First-principles data

r²SCAN predicts that the substitutional Al-P pair (both on Cu sites) in Cu (copper) (Fm-3m) (supercell, N_sites = 108) has a d(Al–P) in the lowest-energy structure found of 4.40 Å.